Computed values

Crystal	Space group	Case	Theory	Result
L12 YPt3	Pm-3m	(221) surface	r2SCAN meta-GGA	surface formation energy 1.86 J m-2
rhombohedral calcium zirconium borate	R-3, #148	-	r2SCAN meta-GGA	enthalpy of formation -3.17 eV/atom
monoclinic CaBa2B2N4	P2_1/c, #14	-	r²SCAN+rVV10	V/N 16.8 Å³ per atom
trigonal CsIrS2O8	P-3, #147	-	HSE06 hybrid DFT	magnetization M 0.00 μ_B/atom